{"compound": "TaLuO4", "space_group": "P-4m2", "method": "HSE06@PBE", "computed energy band gap [eV]": 4.5}
{"compound": "TaMoS2Se2", "space_group": "P3m1", "system": "at 4.5 GPa", "method": "DFT-LDA", "computed energy band gap [eV]": 0.0}